First-principles data

adsorbate-free Ir(111), W atom (bonded to O and 4 Cl, and to 2 Ir of the surface) of intact adsorbed WOCl4, coverage 0.98 per nm² | PBEsol ΔSCF on r²SCAN+rVV10 geometries (remark: not checked against measurements; partly dissociated, with a bond stretched by over 18%; at best metastable, as a reacted form is lower; less sure for a transition metal in a compound) | vacuum-referenced W 4f7/2 BE shift (WF of the adsorbate-free surface added) from W coordinated to O and 4 Cl in WOCl4 vapor: -3.92 eV